Computed values

- NaY4C2H [R-3m]: r2SCAN+rVV10 site magnetic moment (max.) 0.08 μ_B, spontaneous magnetization 0.05 T, magnitude of the spin polarization at the Fermi level 19 %, energy by which FM order is favored over the best competing order 16 meV per magnetic atom